Calculated properties

- copper gold titanium selenide CuAu2TiSe4 (R-3m, rhombohedral): r2SCAN+rVV10 density 8.35 g/cm³, energy relative to the most stable decomposition products 224 meV per atom, E_coh 3.77 eV/atom, N(EF) 0.59 per eV per atom
- CoSbF6 (P-1, triclinic): r2SCAN+U+rVV10 volume per atom 14.1 Å3/atom
- sodium manganese chromium oxide NaMnCrO4 (Imma, orthorhombic): r2SCAN+U density 4.22 g/cm³, energy relative to the most stable decomposition products 48 meV per atom
- Nb6Si (C2/m): r2SCAN meta-GGA E_form -0.24 eV/atom
- Fe5Ru3O15 (P6322): r2SCAN+U maximum on-site magnetic moment 3.93 Bohr magnetons, magnetisation μ0M 0.00 T, E(lowest non-FM order) − E(FM) -54 meV per magnetic atom
- niobium vanadium selenide NbV2Se6 (P-31m, trigonal): r2SCAN+rVV10 maximum on-site magnetic moment 1.49 Bohr magnetons, magnetisation μ0M 0.19 T, spin polarization ratio at the Fermi energy (absolute value) 80 %
- praseodymium yttrium hydride PrY3H6 (P-3m1, trigonal): r2SCANh density 4.77 g/cm³, energy relative to the most stable decomposition products 12 meV per atom
- intermetallic YHfPt6 (R-3m, rhombohedral): r2SCAN meta-GGA E_form -1.09 eV/atom
- TeSeO4 (Cc, monoclinic): r2SCAN+rVV10 bulk elastic modulus 38 GPa
- intermetallic Sc4NiZn (100) surface (F-43m, cubic), no spin: r2SCAN meta-GGA surface energy γ 1.50 J/m2
- intermetallic Hf2ZrNi9 (P-3m1, trigonal): DFT (PBEsol) density 10.79 g/cm³, energy relative to the most stable decomposition products 37 meV per atom, N(EF) 0.28 per eV per atom
- ruthenium rhodium indium antimonide RuRhInSb4 (P2_1/c, monoclinic): r2SCAN meta-GGA E_form -0.32 eV/atom